Formula  Space group  Functional  Result
Ni$_3$Ru$_2$Ir$_4$  C2/m  r2SCAN  average atomic basin volume of nickel from Bader analysis 9.8 Å3; average atomic basin volume of ruthenium from Bader analysis 13.1 Å3; average atomic basin volume of iridium from Bader analysis 15.1 Å3
HoVB$_4$  Pbam  r2SCAN  imaginary part of the interband dielectric function at 0.5 eV 38; imaginary part of the interband dielectric function at 0.75 eV 29; imaginary part of the interband dielectric function at 1 eV 28; imaginary part of the interband dielectric function at 1.25 eV 24; imaginary part of the interband dielectric function at 1.5 eV 20; imaginary part of the interband dielectric function at 2 eV 17
La$_2$Pd$_4$Pt$_3$  Fmmm  r2SCAN  DOS at E$_F$ with SOC 0.45 per eV per atom
CrMnGa  I4mm  r2SCAN  mean net atomic charge of Cr from Bader analysis 0.39 e; mean net atomic charge of Mn from Bader analysis 0.13 e; mean net atomic charge of Ga from Bader analysis -0.52 e
Ir$_3$PtGe$_4$  Pm  r2SCAN  5d orbital population per Ir atom (occupied states) 8.1; normalized first moment of the occupied Ir 5d projected density of states about E$_F$ -2.95 eV; 5d orbital population per Pt atom (occupied states) 8.9; normalized first moment of the occupied Pt 5d projected density of states about E$_F$ -3.89 eV; 4s orbital population per Ge atom (occupied states) 1.4; normalized first moment of the occupied Ge 4s projected density of states about E$_F$ -9.30 eV
Ag$_2$GeF$_6$  P2$_1$/c  r2SCAN  m$_e$* 0.54 mₑ
TlCoBr$_4$  P$\bar{1}$  r2SCAN+U+rVV10  DOS at E$_F$ with SOC 0.09 per eV per atom
La$_4$RuBi$_2$  I4/mmm  r2SCAN+rVV10  N(E$_F$) 0.71 per eV per atom